monoclinic zirconium(IV) oxide, silver atom occupying a zirconium lattice site ($\mathrm{Ag_{Zr}}$), charge -3, atom: Zr with 7 O at 1.93 to 2.33 Å, 3.9 Å from the defect by r2SCAN => ground-state q$_{Bader}$(Zr) 2.61 e, change in Zr Bader charge relative to the perfect crystal -0.05 e